Computed values

CuAu-ordered copper aluminum selenide by r2SCAN with spin-orbit coupling => overall uniaxial spin fraction at the conduction band minimum in r²SCAN 50 %, r2SCAN VBM valley splitting 0.000 meV